First-principles data

F-43m InSb(110) on Pbcn AlTaO4(010) was studied in r2SCAN+rVV10 with HSE06 band edges, where its VBO (InSb − AlTaO₄) equals 2.96 eV and its CBO (InSb − AlTaO₄) equals -1.94 eV.
Within r2SCAN+rVV10 with HSE06 band edges, R-3m PtCoO2(0001) on P-3m1 Er2O2Se(0001) (remark: this method failed a lab check: a barrier's change between two metals on one substrate; 4f levels left out) is found to have an n-type Schottky barrier height of 2.24 eV and a p-type Schottky barrier height of 0.73 eV.
Within r2SCAN+rVV10, P21/c MoO2(010) on Pnma YScO3(110) (remark: this method failed a lab check: work of separation) is found to have a work of separation (WoS) of 2.40 J/m².
largely disordered WY/a-HfO₂, with 7 interfacial O atoms per nm² was studied in r²SCAN (remark: a learned potential made the glass), where its Φ_m of the separated electrode equals 3.167 eV.
Within r2SCAN+rVV10 with dielectric-dependent hybrid r2SCAN band edges, CuInTe₂(001) grown on CdSnAs₂(100), coincidence cell 2 (remark: not checked against measurements) is found to have a VBO (CuInTe₂ − CdSnAs₂) of 0.47 eV and a CBO (CuInTe₂ − CdSnAs₂) of 1.06 eV.
Within r2SCAN+rVV10 with HSE06 band edges, Cu₂CdSnTe₄(103) grown on Li₂PdO₂(001) is found to have a VBO (Cu₂CdSnTe₄ − Li₂PdO₂) of 1.26 eV and a CBO (Cu₂CdSnTe₄ − Li₂PdO₂) of -1.47 eV.
Within r2SCAN+rVV10, P63/mmc Sr(10-11) on P63mc MgTe(10-10) (remark: this method failed a lab check: work of separation) is found to have a work of separation (WoS) of 0.81 J/m².
LaSF(001) grown on BaSnO₃(100) was studied in r2SCAN+rVV10 with HSE06 band edges, where its VBO (LaSF − BaSnO₃) equals 0.81 eV and its CBO (LaSF − BaSnO₃) equals 0.58 eV.
Within r2SCAN with HSE06 band edges, the ZrC/c-BN(001) contact (remark: this method failed its lab check) is found to have an n-type Schottky barrier height of 3.46 eV and a p-type Schottky barrier height of 2.32 eV.
Within HSE06 + SOC, the junction between AlN and In₀.₁₂₅Al₀.₅Ga₀.₃₇₅N, (0001) orientation, at the in-plane lattice constant of AlN is found to have a CBO (In₀.₁₂₅Al₀.₅Ga₀.₃₇₅N − AlN) of -1.356 eV, a calculated band gap E_g of AlN of 5.636 eV and a calculated band gap E_g of In₀.₁₂₅Al₀.₅Ga₀.₃₇₅N of 3.526 eV.
Fm-3m PbTe(100) on Pna21 CdP2(010) was studied in r2SCAN+rVV10, where its work of separation (WoS) equals 0.50 J/m², its shortest distance across the interface equals 2.79 Å and its interface dipole potential step ΔV equals 0.22 eV.
MgGeAs₂(101) grown on AgGaSe₂(101), coincidence cell 2 was studied in r2SCAN+rVV10 with dielectric-dependent hybrid r2SCAN band edges (remark: this method missed its lab check), where its VBO (MgGeAs₂ − AgGaSe₂) equals 0.45 eV and its CBO (MgGeAs₂ − AgGaSe₂) equals 0.53 eV.
Within r2SCAN with HSE06 band edges, the Nb/GaAs(110) contact (remark: this method failed a lab check: a barrier's change between two contacts on one III–V crystal; this method failed a lab check: a barrier's change between two nitrides or other such compounds on Si or Ge) is found to have an n-type Schottky barrier height of 0.90 eV and a p-type Schottky barrier height of 0.33 eV. When Nb on GaAs is measured, the Schottky barrier for electrons is 0.77 eV (film, 1e+16 carriers per cm³, MOCVD-grown GaAs, metal deposited in UHV, I-V).
Within r2SCAN+rVV10, Ir(001) on a lithiophosphate-type Li₃PO₄(010) substrate (remark: this method failed a lab check: a work of adhesion's change between two substrates) is found to have an interfacial cleavage energy of 1.04 J/m², a W_ad (capped at 2γ_metal) of 1.04 J/m² and a Young contact angle θ_Y of 135 °.
Within r2SCAN+rVV10, Ta(111)/Cd(0001) is found to have a work of separation (WoS) of 2.83 J/m², a shortest distance across the interface of 2.87 Å and a work function of Ta minus that of Cd of -0.01 eV.
crystalline Zr₃Nb/a-Al₂O₃, with 2 interfacial O atoms per nm² was studied in r2SCAN with HSE06 band edges (remark: a learned potential made the glass; doubtful), where its p-type Schottky barrier height equals 4.61 eV.